Calculated properties

compound  space group  case  method  result
cubic AlCl6Cs2Rb  No. 225  neutral chlorine self-interstitial, 30-atom cell  r2SCAN  total spin moment per cell 1 μ_B; largest single-site spin moment (m_max) 0.541 μ_B
Ta2Nb2CN3  Cm  -  PET-OMat-S (machine-learned potential)  bulk modulus K 321 GPa
orthorhombic AsMgPd2  No. 63  (001) surface, 14.4 Å film  v2-sregTM  work function φ 4.1 eV
rutile vanadium dioxide  No. 136  (110) surface, 12.8 Å film  r²SCAN+D3(BJ)-ATM  surface energy per unit area 0.5 J/m2